Computed values

[r2SCAN on r2SCAN+rVV10 geometries] M-phase (P21/c) ZrO2 (111) film with 6 layers of metal ions and vacuum on both sides, bare, doped with 2 N for O and 1 O vacancy per 49 Å² cell, dopants in the outermost cation layer (remark: the same calculation in r2SCAN+rVV10 missed its lab check): ΔE_seg referenced to the centre of the slab (negative favours segregation) = -0.531 eV per N
[LDA on r2SCAN+rVV10 geometries] freestanding rutile-type TiO2 (P42/mnm) nanosheet with (110) faces and a thickness of 6 cation layers, 2×1 surface cell, unpassivated, 2 N substituting O plus 1 O vacancy per 38 Å² cell, dopants in the outermost cation layer (remark: the same calculation in r2SCAN+rVV10 missed its lab check): ΔE_seg referenced to the centre of the slab (negative favours segregation) = -0.443 eV per N
[r2SCAN on r2SCAN+rVV10 geometries] a free-standing (110) film of 6 cation layers cut from rutile (P42/mnm) SnO2, 2×1 cell, bare, doped with 2 N for O and 1 O vacancy per 43 Å² cell, dopants in the second cation layer (remark: the same calculation in r2SCAN+rVV10 missed its lab check): ΔE_seg referenced to the centre of the slab (negative favours segregation) = -0.134 eV per N
[r2SCAN+rVV10] freestanding HfO2 membrane with (100) faces and 6 cation layers, derived from the polar oIII polymorph (Pca2_1), polar axis c, 1×2 cell, bare, doped with 1 N for O and 1 F for O per 51 Å² cell, dopants in the outermost cation layer (remark: this method missed its lab check; the doped film is only metastable with the dopants in the middle): ΔE_seg referenced to the centre of the slab (negative favours segregation) = -0.930 eV per N